Calculated properties

Q: What does Boltzmann equation in r2SCAN+U, with Mg's mass set to 65.4 give for MgFeGe<sub>2</sub>O<sub>6</sub> (space group C2/c, No. 15) (temperature: 300, mass of: Mg, mass: 65.4)?
A: The mean phonon Γ/ω at room temperature (r2SCAN+U BTE, atomic mass of one species altered) is 1.44 %, the interband tunnelling share of the lattice thermal conductivity at room temperature (Boltzmann equation, r²SCAN+U, modified mass for one element) is 4.65 %, the relative contribution of four-phonon processes to the scattering of heat-carrying modes at room temperature, from the r²SCAN+U Boltzmann transport equation with the atomic mass of one element modified is 3.9 % and the mean free path Λ<sub>50</sub> at which the normalised cumulative κ<sub>lat</sub> reaches 0.5 (r²SCAN+U BTE, one element's mass modified, T = 300 K) is 67.1 nm.

Task: estimate the PBEsol result for Sc<sub>5</sub>As<sub>4</sub>Te (space group P6<sub>3</sub>/mmc, No. 194).
Answer: V/N 20.7 A^3/atom